DFT results

| crystal | system | functional | remark | result |
|---|---|---|---|---|
| a-SiCN:H (21 at.% H, Si46N32C26H28) | reaction Si-H + H2 → Si-H + H2 of one molecule with one Si-H bond, at one 1.49 Å bond picked as typical, with the attacked Si bonded to 1 H, 1 N and 2 C, and the leaving H to 1 Si, at the transition state | r²SCAN+rVV10 | the glass is a bond-switching model; other bonds change too | q_Bader(attacked Si) 2.86 e; QTAIM charge of the leaving H atom -0.39 e; partial charge (Bader) on the attacking H of the molecule -0.47 e; partial charge (Bader) on the transferred H 0.07 e |
| a-Si:H supercell of composition H12Si108 (hydrogen atomic fraction 10%) | reaction Si-Si + HBr → Si-Br + H-Si of one molecule with one Si-Si bond, at one 2.33 Å bond picked for a low transition state, with the attacked Si bonded to 4 Si, and the leaving Si to 4 Si at angles of 89°, 111° and 134° to the bond, in the product | r²SCAN+rVV10 | a learned potential made the glass; other bonds change too; the attacked bond doesn't fully break | q_Bader(attacked Si) 0.54 e; QTAIM charge of the leaving Si atom 0.39 e; Bader charge of the bromine from the molecule -0.63 e; partial charge (Bader) on the transferred H -0.74 e |